First-principles data

Crystal & Symmetry & System & Method & Remark & Result \\
\hline
CdSnGe$_{2}$O$_{6}$(0 0 1) slab & C2/c, #15 & 10.5 Å film & HSE06 & doubtful: it includes the strain energy of another functional's geometry & surface energy σ 0.42 J/m2 \\
β-CeZnPO & - & - & HSE06 & - & highest spin moment of any atom 0.887 μ_B \\
MgV$_{4}$GaC$_{2}$(11-20) slab & P-6m2, #187 & 7.3 Å film & PBEsol & - & surface energy σ 2.83 J/m2 \\
Hf$_{4}$RuZn$_{3}$ & P4/mmm, #123 & - & PBEsol & - & calculated energy gap 0.00 eV \\